Simulation summary

Compound & Space group & Case & Method & Conduction-band effective mass [m_e] \\
\hline
orthorhombic AlB$_2$N$_3$ & Cmc2$_1$, orthorhombic & at 4 GPa & optB88-vdW & 0.90 \\